First-principles data

r²SCAN run on amorphous InGaZnO4 (cooled at 270 K/ps), In atom (bonded to 5 O; 2.18 Å from the defect) at an O vacancy (charge +2; the missing O was bonded to 2 In and 2 Zn; nearest metals In at 2.2 Å, In at 2.4 Å, Zn at 2.7 Å, Zn at 2.9 Å and Zn at 3.1 Å) (remark: not checked against measurements; a learned potential made the glass; without the cell's charged background, about 0.2 eV higher per unit of positive charge; with the core hole its sign may differ) finished: initial-state ΔBE(In 1s) vs. the In mean in the defect-free film = 0.34 eV, initial-state In 1s core-level binding energy shift relative to the same atom in the defect-free structure = 0.32 eV